With PBE0-D3(BJ)//ωB97X-D3(BJ), we obtain for the gas-phase dissociative electron attachment e⁻ + AlH2(OiPr) → AlH(OiPr)⁻ + H (remark: not checked against measurements) a thermodynamic threshold (T = 0 K) of 2.27 eV. With B2GP-PLYP-D3(BJ)//ωB97X-D3(BJ), we obtain for the dissociative (e,2e) ionization of gas-phase B(SiH3)Cl2 to SiH3⁺ and neutral BCl2 (remark: not checked against measurements) a thermodynamic threshold (T = 0 K) of 11.63 eV. With B2GP-PLYP-D3(BJ)//ωB97X-D3(BJ), we obtain for dissociative electron ionisation of an isolated BH2(SiH3) molecule giving neutral BH(SiH3), H⁺ and 2 outgoing electrons (remark: not checked against measurements) a thermodynamic threshold (T = 0 K) of 17.81 eV. With PBE0-D3(BJ)//ωB97X-D3(BJ), we obtain for the gas-phase dissociative ionization e⁻ + LaCl2(NEtMe) → LaCl2⁺ + NEtMe + 2 e⁻ (remark: not checked against measurements) a thermodynamic threshold (T = 0 K) of 9.59 eV. With r²SCAN-D4//ωB97X-D3(BJ), we obtain for electron-impact ion-pair formation from gas-phase HOI giving IO⁺ and H⁻ (remark: not checked against measurements) a thermodynamic threshold (T = 0 K) of 12.83 eV. Calculations on the gas-phase DEA pathway of Mn(CO)4 with Mn(CO)3⁻ as the ionic fragment and CO as the neutral fragment with ωB97M-V//ωB97X-D3(BJ) (remark: not checked against measurements; the double hybrid and the other functionals disagree; a ground state's spin is unsure; spin-contaminated) yield a thermodynamic threshold (T = 0 K) of -0.06 eV. Calculations on dissociative electron attachment to gas-phase InOBr yielding InBr⁻ + O with ωB97M-V//ωB97X-D3(BJ) (remark: not checked against measurements) yield a thermodynamic threshold (T = 0 K) of 1.59 eV. Calculations on the gas-phase dissociative ionization e⁻ + ICl3 → ICl2⁺ + Cl + 2 e⁻ with r²SCAN-D4//ωB97X-D3(BJ) (remark: not checked against measurements) yield a thermodynamic threshold (T = 0 K) of 10.78 eV. With ωB97M-V//ωB97X-D3(BJ), we obtain for the gas-phase dissociative electron attachment e⁻ + Ta(NtBu)H3 → Ta(NtBu)H2⁻ + H (remark: not checked against measurements; a ground state's spin is unsure) a thermodynamic threshold (T = 0 K) of 2.53 eV. With B2GP-PLYP-D3(BJ)//ωB97X-D3(BJ), we obtain for the gas-phase dissociative ionization e⁻ + BMe3 → BMe2 + CH3⁺ + 2 e⁻ (remark: not checked against measurements) a thermodynamic threshold (T = 0 K) of 14.09 eV. With r²SCAN-D4//ωB97X-D3(BJ), we obtain for the gas-phase dissociative electron attachment e⁻ + SiCl2(PH3) → SiCl2⁻ + PH3 (remark: not checked against measurements) a thermodynamic threshold (T = 0 K) of -0.93 eV. Calculations on the gas-phase dissociative ionization e⁻ + Ga(vinyl)2 → Ga(vinyl)⁺ + C2H3 + 2 e⁻ with ωB97M-V//ωB97X-D3(BJ) (remark: not checked against measurements) yield a thermodynamic threshold (T = 0 K) of 9.59 eV. Calculations on the gas-phase dissociative electron attachment e⁻ + ZnEtI → ZnEt⁻ + I with CCSD(T)//ωB97X-D3(BJ) (remark: not checked against measurements) yield a thermodynamic threshold (T = 0 K) of 2.64 eV. Calculations on the polar dissociation of an isolated W(CO)3(N2) molecule to W(CO)3⁻ and N2⁺ by electron impact with PBE0-D3(BJ)//ωB97X-D3(BJ) (remark: not checked against measurements) yield a thermodynamic threshold (T = 0 K) of 15.04 eV. With ωB97M-V//ωB97X-D3(BJ), we obtain for dissociative electron ionisation of an isolated GaOF molecule giving neutral GaF, O⁺ and 2 outgoing electrons (remark: not checked against measurements) a thermodynamic threshold (T = 0 K) of 16.42 eV. Calculations on the gas-phase ionizing electron–BH2(AsH3) collision yielding H + BH(AsH3)⁺ + 2e with the ion in a rearranged structure with PBE0-D3(BJ)//ωB97X-D3(BJ) (remark: not checked against measurements; the neutral has a lower form) yield a thermodynamic threshold (T = 0 K) of 10.55 eV.